Ti3NbC2 (R-3m), element: C; DFT (r2SCAN); average screening contribution to the C 1s shift: -1.22 eV